DFT results

When a (100) slab of CaScTiPt2 intermetallic (No. 119) (t_film = 10.9 Å) is calculated with DFT-LDA, the electronic density of states near the Fermi level (within about 0.2 eV) is 1.095 states/eV per atom.